| Formula | Symmetry | Case | Functional | Remark | Result |
|---|---|---|---|---|---|
| CaY2Cu | P4/mmm | (110) surface, 12.4 Å film | r2SCAN | - | mean distance to the nearest neighbour 3.058 Å; distance between the film's outermost nuclei 10.53 Å; shortest distance between two atoms 2.800 Å |
| Sc3Pd12Sb | P4/mmm | neutral Sc vacancy (site 1 of 2), 32-atom cell | PBEsol | - | density of states within about 0.4 eV of the Fermi level 0.664 states/eV per atom |
| rhombohedral perovskite lanthanum gallate | - | - | r2SCAN+D3(BJ)-ATM | - | formation energy -3.0 eV/atom |
| Mg2Al3B10 | P6/mmm | - | TASK | - | density of states within about 0.4 eV of the Fermi level 0.076 states/eV per atom |
| tetragonal V4Rh4Co | I4/mmm | - | SG4 | - | density of states within about 0.4 eV of the Fermi level 1.077 states/eV per atom |
| cubic thallium manganese chloride | - | neutral thallium vacancy (VTl), 30-atom cell | LDA | - | calculated widest gap near the Fermi level 1.441 eV; calculated gap between filled and empty levels 0.000 eV |
| monoclinic MgZr2 | C2/m | (10-11) surface plane, 13.7 Å film | HSE06 | doubtful: it includes the strain energy of another functional's geometry | surface energy 1.5 J/m2 |
| monoclinic V2IrCoGe2 | Pm | tungsten-on-vanadium substitution (W_V) (site 2 of 8), 1 in 16 | r2SCAN | - | substitution energy 1.4 eV |
| trigonal Cd3STe2 | P3m1 | neutral cadmium vacancy (VCd) (site 4 of 6), 48-atom cell, from the pure elements | PBEsol | doubtful | formation energy 1.9 eV |
| cubic Ba6HfO8 | Fm-3m | neutral oxygen interstitial (O_i), 30-atom cell | HSE06 | - | calculated widest gap near the Fermi level 4.074 eV; calculated gap between filled and empty levels 4.074 eV |
| CaNi4Sn6 | I-42m | - | optB88-vdW | - | density of states within about 0.4 eV of the Fermi level 0.547 states/eV per atom |
| orthorhombic SrMgZn2F8 | Cmmm | (100) surface plane, 10.1 Å film | HSE06 | - | electron affinity 3.9 eV |